{"formula": "hydroxylated (-111) face of monoclinic-phase ZrO₂ bearing 4.5 bridging OH groups per square nanometer", "case": "surface Zr atom (bonded to 8 O; 1.9 Å below the adsorbate-free surface's top heavy atom) beside intact adsorbed BF3, surface coverage 0.75 nm⁻²", "xc": "r²SCAN on r²SCAN+rVV10 geometries", "remark": "a bond of the surface opens", "ground-state Bader charge of Zr [e]": 2.67, "atoms-in-molecules (AIM) charge on Zr with the core vacancy present and its charge counted [e]": 2.72}